DFT results

Crystal; Space group; Case; Functional; Remark; Formation energy E_f [eV]
RuMn2C6N6; No. 162; neutral nitrogen vacancy defect (Vac_N), 30-atom cell, from the pure elements; GGA-PBEsol; doubtful: the cell isn't fully relaxed; 3.30
KSO4; No. 2; neutral potassium vacancy defect (Vac_K), 24-atom cell, from the pure elements; r²SCAN; -; 5.96
Al8As3Sb5; Pm; neutral Al vacancy (site 4 of 6), 64-atom cell, from the pure elements; optB86b-vdW; doubtful: it includes the strain energy of another functional's geometry; 2.62
Sc4SbTe3; No. 65; neutral scandium interstitial (Sc_i), 32-atom cell, from the pure elements; mBEEF; doubtful: it includes the strain energy of another functional's geometry; 2.89
Sn2GaTi6; No. 157; neutral tin vacancy defect (Vac_Sn), 27-atom cell, from the pure elements; r²SCAN; -; 3.77
Mn3CuLa2Ge4; No. 115; neutral germanium antisite on the manganese site (Ge_Mn) (site 3 of 3), 30-atom cell, from the pure elements; r²SCAN; -; 1.40
RbCuCl3 (rubidium copper trichloride); No. 139; neutral interstitial oxygen atom (O_i), 30-atom cell, from the pure elements; r²SCAN+D3(BJ)-ATM; doubtful: it includes the strain energy of another functional's geometry; 0.60
AlGa4As2Sb3; No. 8; neutral gallium vacancy defect (Vac_Ga) (next to 1 As and 3 Sb), 30-atom cell, from the pure elements; r²SCAN+D3(BJ); doubtful: it includes the strain energy of another functional's geometry; 2.81